First-principles data

Sr2ZrSnO6 (P4/mmm) by GGA-PBE → atomic volume 14.2 Å³ per atom